Compound & Space group & Case & Theory & Remark & Total magnetic moment per cell [μ_B] & Maximum local spin moment [μ_B] \\
\hline
Al$_6$P$_5$As & Pmm2, no. 25 & neutral H interstitial, 24 atoms/cell & PBE & doubtful & 0.111 & 0.011 \\
ordered Mg$_{0.5}$Zn$_{0.5}$O & P3m1, no. 156 & substitutional N on the O site (next to 3 Mg and 1 Zn), 16.7% N doping, +0.8% biaxial strain in the (0001) plane & PBE+D3 & - & 1 & 0.664 \\